Calculated properties

Formula	Space group	Functional	Polycrystalline Poisson's ratio ν (Hill average)	Aggregate compressional wave velocity V_P [km/s]	Polycrystalline transverse sound velocity [km/s]	Debye temperature from elastic constants [K]	experiment
rock-salt BaO	Fm-3m	r²SCAN	0.289	4.591	2.501	299.7	Poisson's ratio = 0.297 (rock salt, 298 K, adiabatic, Hill average of single-crystal constants, ultrasonic pulse), longitudinal speed of sound = 4.489 km/s (rock salt, 280 K, adiabatic, Hill average of single-crystal constants, ultrasonic pulse), transverse speed of sound = 2.436 km/s (rock salt, single crystal, 298 K, Hill average from single-crystal constants, ultrasonic pulse), Debye temperature = 370 K (rock salt, calorimetric, from very high temperature heat capacity)
vacancy-ordered double perovskite Cs2I6Te	-	r²SCAN	0.271	1.981	1.110	102.1	-